DFT results

- hexagonal barium disilicide (P6/mmm, no. 191), (11-20) biaxial strain, ε = -3%: PBEsol density of electronic states g(E) within roughly 0.2 eV on either side of the Fermi level 0.525 states/eV per atom, mean magnitude of the group velocity on the Fermi surface 5.375 10⁵ m/s, average in-plane stress (tensile positive) -3.482 GPa
- trigonal ScAgSe2 (P-3m1, no. 164), under 1 GPa: PBEsol (remark: without LO-TO splitting) ω_max(Γ) 264 cm-1